DFT results

LAK on r2SCAN geometries predicts that an In atom (bonded to 5 O; 3.84 Å from the defect) at an O vacancy (charge +2; the missing O was bonded to 3 In; nearest metals In at 2.3 Å, In at 2.7 Å, In at 2.8 Å, Zn at 2.9 Å and Zn at 3.0 Å) in amorphous In-Zn oxide (In:Zn = 2:1) (remark: such values missed their lab check, which had only other elements; a learned potential made the glass; includes a lasting rearrangement of the glass) has a QCC C_Q for In-115 of 337 MHz. r2SCAN+rVV10 on rev-vdW-DF2 geometries gives an ordered monolayer of the alkyne C10H18 (R-C≡CH → RCC* + ½ H2, R = octyl) on bare Ir(111) (remark: this kind of calculation missed its lab check) a most stable coverage by energy per molecule (among 3.93, 4.49 and 5.24) of 3.93 molecules/nm². HSE06 hybrid DFT predicts that the Al–P complex (AlSi–PSi) in sinoite (disilicon dinitride oxide) (charge +1, spin 1/2, about C1 symmetry, nucleus: Si with 1 O at 1.61 Å and 3 N at 1.70 to 1.77 Å, 1.77 Å from the atom with the most spin) (remark: the isotropic part lacks core polarization) has an isotropic ²⁹Si hyperfine parameter A_iso of 25.8 MHz and an anisotropic part b of the silicon-29 hyperfine interaction (where A∥ = a + 2b) of -0.21 MHz. r2SCAN meta-GGA gives interstitial S in W (space group Pm-3n) (most stable site, S next to 5 W) a lowest of the three local vibrational mode energies of S (host atoms fixed) of 58 meV, an energy quantum of the second-highest of the three localised sulfur vibrations with the host held fixed of 58 meV and a highest S vibrational frequency ħω in the rigid-lattice approximation of 62 meV. HSE06 on r2SCAN geometries predicts that an In atom (bonded to 4 O and 1 H; to 5 O without the defect; 1.89 Å from the defect) at an O vacancy holding one H (charge -1; as H on metal; the missing O was bonded to 3 In and 1 Ga; nearest metals In at 1.9 Å, In at 2.0 Å, Ga at 2.1 Å, In at 2.7 Å and Ga at 3.7 Å) in In-Ga-O in the amorphous phase (In:Ga at. ratio 3:1) (remark: such values missed their lab check, which had only other elements; a learned potential made the glass; it may ionize in a larger cell; metals trap two of the electrons, and in HSE06 such forms are almost never as stable as charge +1) has a QCC C_Q for In-115 of 242 MHz. PBE0-D3(BJ)//ωB97X-D3(BJ) gives the gas-phase dissociative electron attachment e⁻ + Mn(OH)(Me-amd) → Mn(OH)⁻ + Me-amd (Me-amd: N,N'-dimethylacetamidinato) (remark: not checked against measurements) a thermochemical reaction threshold ΔE(0 K) of 2.88 eV. PBEsol on HSE06 geometries predicts that the C–F complex (CO–FO) in sapphire (alumina) (charge 0, spin 1/2, about C1 symmetry, nucleus: O with 4 Al at 1.84 to 1.97 Å, 2.86 Å from the atom with the most spin) has a ¹⁷O isotropic hyperfine coupling constant of -11.9 MHz, a ¹⁷O anisotropic HFCC A_aniso (A∥ = A_iso + 2A_aniso) of -3.67 MHz, a quadrupolar coupling constant χ of oxygen-17 of 2.26 MHz and a ∫(ρ↑ − ρ↓) dV over the atom's Voronoi cell of 0.024 electrons. DD-r2SCAN predicts that Pd at the Ti position (PdTi) in rutile titanium dioxide (space group P42/mnm, No. 136) (spin magnetic moments of 0 and 1 μB in charge states 0 and -1, respectively) (remark: depends on the cell's size; the host also self-traps holes; such barriers missed their lab check, and real ones can be far lower) has a classical barrier for hole capture at charge state -1 (configuration-coordinate diagram) of 0.23 eV and a hole capture barrier from Marcus theory (initial charge state -1) of 0.24 eV.